First-principles data

Pb2LaNbO6 (I4/m) by r²SCAN → computed direct gap E_g,dir 2.300 eV
Sc2Hf3N4 (P-3m1) by PBEsol → room-temperature resistivity 75 micro-ohm cm